Formula & System & Functional & Remark & Segregation energy relative to the film center (negative = favorable) [eV per Al] \\
\hline
freestanding (111)-oriented monoclinic ZrO$_2$ (P21/c) thin film with a thickness of 6 cation layers & bare, doped with 2 Al for Zr and 1 O vacancy per 49 Å² cell, dopants in the second cation layer & one-shot HSE06 on r2SCAN+rVV10 orbitals and geometries & the same calculation in r2SCAN+rVV10 missed its lab check & -0.469 \\